Calculated properties

Q: What does DFT (r2SCAN) give for Mn2Co3(01-18) surface [R-3m, no. 166]?
A: The surface energy is 2.48 J/m2.

Task: estimate the DFT (r2SCAN) result for the (110) surface of KPb4B3N6 [Im-3m] (remark: perhaps lowered by a distortion).
Answer: surface energy 0.18 J/m2